r2SCAN gives the (112) surface of Ba5Sn3O (space group I4/mcm) (remark: on (112), with the saddle 0.14 eV below the gas) a dissociative adsorption barrier of gas-phase NH$_{3}$ (r2SCAN) of 0.00 eV.
r2SCAN gives the (10$\bar{1}$2) surface of HfTi$_{2}$C$_{3}$ (space group P$\bar{3}$m1) (remark: on (10−12), with the saddle 0.04 eV below the gas) a dissociative adsorption barrier of gas-phase NH$_{3}$ (r2SCAN) of 0.00 eV.
r2SCAN gives the (010) surface of Na$_{2}$Ba$_{9}$Sn$_{3}$O$_{4}$ (space group Cmmm) (remark: on (010), with the saddle 0.52 eV below the gas) a dissociative adsorption barrier of gas-phase NH$_{3}$ (r2SCAN) of 0.00 eV.
r2SCAN predicts that the (130) surface of Ti$_{4}$N$_{5}$H (space group I4) (remark: on (130), with the saddle 0.39 eV below the gas) has a dissociative adsorption barrier of gas-phase NH$_{3}$ (r2SCAN) of 0.00 eV.
r2SCAN predicts that the (130) surface of ThGeO (space group Pmmm) (remark: on (130), with the saddle 0.29 eV below the gas) has a dissociative adsorption barrier of gas-phase NH$_{3}$ (r2SCAN) of 0.00 eV.
r2SCAN predicts that the (110) surface of Sm$_{3}$Cu$_{3}$Sb$_{4}$ (space group I$\bar{4}$3d) (remark: on (110), nearest to Cu and Sb) has a dissociative adsorption barrier of gas-phase NH$_{3}$ (r2SCAN) of 0.08 eV, a kinetic barrier to dissociation of surface-bound NH$_{3}$ with the r2SCAN meta-GGA of 1.29 eV, a DFT-r2SCAN transition-state energy for bond cleavage in NH$_{3}$ of 0.08 eV and an E$_{ads}$(dissociated NH$_{3}$, adjacent fragments, r2SCAN) of -0.71 eV.
r2SCAN predicts that the (122) surface of ScCu$_{14}$Al (space group Pmm2) (remark: on the second side of (122), with the saddle 0.29 eV below the gas) has a dissociative adsorption barrier of gas-phase NH$_{3}$ (r2SCAN) of 0.00 eV.